Simulation summary

## AgFrS (Cmcm), (100) surface, slab thickness = 10.7 Å
r²SCAN+SOC results
EA: 2.16 eV

## SnSc6Mg (P-6m2)
DFT (r2SCAN) results
bulk modulus B: 60 GPa

## Y5P4Sb (R-3m), (11-20) surface, slab thickness = 4.0 Å
PET-OMat-S (machine-learned potential) results
surface energy γ: 1.08 J m⁻²

## In3Zr5, (110)-oriented film, ~8 Å thick ({101} of the parent tetragonal lattice), outermost In replaced by Sn
HSE12 results
calculated band gap: 0.00 eV

## Ni2YGe (P63/mmc), (10-10) surface, slab thickness = 7.0 Å
DFT (LDA) results
density of states N(E) averaged over approximately EF ± 0.2 eV: 0.730 states/eV per atom

## Co4ZrHf5 (P4/mmm), (110) surface, slab thickness = 6.7 Å
PET-OMat-S (machine-learned potential) results
surface energy γ: 1.50 J m⁻²

## Tl2InTiCl6 (R-3)
MACE-MPA-0 (machine-learned potential) results
volume: 31.3 Å3/atom

## In2Au5Co (Pm)
DFT (r2SCAN) results
net spin moment: 0.24 μ_B/atom

## NiCo2PdGe2 (P3m1), (11-20) surface, slab thickness = 6.0 Å
hybrid DFT (HSE06) results
remark: doubtful
workfunction: 4.64 eV

## Au7Ni (Fm-3m), point defect Pt_Au (next to 10 Au and 2 Ni), sublattice concentration 1/28
DFT (r2SCAN) results
unit-cell parameter a: 8.104 Å
⟨dNN⟩ (dopant site, 12-fold coordination): 2.842 Å
change in cell volume per atom: -0.491 %

## ZnCa4O5 (I4)
hybrid DFT (HSE06) results
calculated band gap: 4.86 eV

## Cu2Ru3TaTi4 (Cm)
hybrid DFT (HSE06) results
density of states N(E) averaged over approximately EF ± 0.4 eV: 0.414 states/eV per atom

## Sc2MnS4 (C2/m), Cu substituting for Mn, 1 in 4
PET-OMat-S (machine-learned potential) results
substitution energy E_sub: 1.01 eV

## orthorhombic NiYO3, (100) surface, slab thickness = 8.2 Å
DFT (PBEsol) results
remark: doubtful
surface energy γ: 1.37 J m⁻²

## Zn4Ag (C2/m), (001) surface, slab thickness = 16.5 Å
vdW-DF3-opt2 results
remark: doubtful: it includes the strain energy of another functional's geometry
surface energy γ: 0.92 J m⁻²

## AgZr3 (Pm-3n)
vdW-DF2 results
density of states N(E) averaged over approximately EF ± 0.4 eV: 1.290 states/eV per atom

## Pd2Ta (Immm), point defect As_Pd, sublattice concentration 1/18
DFT (PBEsol) results
substitution energy E_sub: 0.59 eV

## Ga4InNAs4 (R3m)
DFT (r2SCAN) results
unit-cell parameter a: 3.919 Å
c-axis length: 47.83 Å

## SnTi2In3O6 (C2/m)
DFT (LDA) results
remark: doubtful: it includes the strain energy of another functional's geometry
enthalpy of formation: -1.69 eV atom⁻¹

## Zr15C10N2O3 (Cm), near configuration
BLYP results
remark: doubtful: it includes the strain energy of another functional's geometry
pair interaction energy (negative = attractive): 0.071 eV

## ZnNi2IrSc4 (R-3m), neutral point defect v_Zn, pure-element reservoirs, 32-atom supercell
DFT (LDA) results
remark: doubtful: it includes the strain energy of another functional's geometry
energy of formation: 1.40 eV

## SrH4N2 (I41/amd), (110) surface, slab thickness = 5.8 Å
hybrid DFT (HSE06) results
calculated band gap: 3.50 eV

## BiSb7S12 (Pm)
TPSS results
remark: doubtful: it includes the strain energy of another functional's geometry
energy of mixing ΔE_mix (reference states: Sb2S3 and Bi2S3, both in space group Pnma): 2.669 meV atom⁻¹

## Ca2AsH (P4/nmm), (100) surface, slab thickness = 10.9 Å
SCAN+rVV10 results
calculated lowest direct bandgap: 1.695 eV